DFT results

We ran DFT (r2SCAN) on RhNi$_2$Cu$_2$Al$_5$ (space group P4mm) and found that its compression modulus is 165 GPa.